Calculated properties

| Formula | Symmetry | Functional | Wavenumber of the lowest-lying optical phonon at the Brillouin zone centre (negative if imaginary) [cm-1] |
|---|---|---|---|
| cubic Ir₇Rh | Fm-3m | GFN1-xTB (tight binding) | 88.60 |